DFT results

## RhH(PF3)4/(CH3)2NNH2 thermal ALD process for Rh on Rh(111), doses: 10 Pa for 2 s then 100 Pa for 10 s, with 5 s purges
a mean-field microkinetic model on optB88-vdW//rev-vdW-DF2 (worse than guessing on published processes) results
remark: this model missed its lab check; unlimited, CVD-like growth from an endless supply of gas, with solid Rh2P favoured; the precursor alone deposits more if its residues can form a compound
net GPC (Rh, 200 °C): 50 atoms/nm²